Simulation summary

Hg$_{4}$MgS$_{4}$Se (R3m) was studied in HISS, where its calculated E$_{g}$ equals 1.17 eV.
Within hybrid DFT (HSE06), MgScSe2 (R-3m) is found to have a calculated E$_{g}$ of 0.00 eV.
Within hybrid DFT (HSE06), LaCoH$_{6}$ (R-3m) (-1.5% (0001) biaxial strain, out-of-plane dimension fixed) is found to have a calculated E$_{g}$ of 3.11 eV.
Within hybrid DFT (HSE06), Si5C (P3m1) is found to have a calculated E$_{g}$ of 0.00 eV.
ordered HgAs$_{0.25}$P$_{1.75}$ (P1) was studied in hybrid DFT (HSE06), where its calculated E$_{g}$ equals 1.72 eV.
Within hybrid DFT (HSE06), Ba$_{2}$ZnO$_{2}$ClBr (I4mm) is found to have a calculated E$_{g}$ of 2.83 eV.
Hf$_{3}$TaO (Pm-3m) (uniaxial [110] strain of +3%) was studied in DFT (r2SCAN), where its calculated E$_{g}$ equals 0.00 eV.
Cs2NiO2 (I4/mmm) was studied in DFT (LDA), where its calculated E$_{g}$ equals 0.94 eV.
Within MS2, zinc-blende copper monoxide (uniaxial [110] strain of -2.4%) is found to have a calculated E$_{g}$ of 0.00 eV.
Within hybrid DFT (HSE06), Zr3NbPd2 (P4/mmm) is found to have a calculated E$_{g}$ of 0.00 eV.
Ge3S2SeTe3 (R3) was studied in optB86b-vdW, where its calculated E$_{g}$ equals 0.00 eV.
FrCs$_{2}$I$_{3}$Br$_{6}$ (C2/m) (in the FrCs$_{2}$I$_{3}$Cl$_{6}$ lattice) was studied in DD-RSH-CAM, where its calculated E$_{g}$ equals 3.75 eV.
NaAgCl$_{6}$ (R-3) was studied in DFT-PBEsol, where its calculated E$_{g}$ equals 0.34 eV.
Within rVV10+SOC, ZrV2S2Se4 (C2) is found to have a calculated E$_{g}$ of 0.00 eV.
K$_{2}$MgCdP$_{2}$ (P-4m2) was studied in DFT (r2SCAN), where its calculated E$_{g}$ equals 1.42 eV.
Within MS0, SnPd$_{2}$Cu (Fm-3m) is found to have a calculated E$_{g}$ of 0.00 eV.